Calculated properties

compound  symmetry  case  theory  work function φ [eV]
cubic Cs2TaI6  Fm-3m  (111) slab, d_slab = 6.6 Å  DFT (LDA)  4.1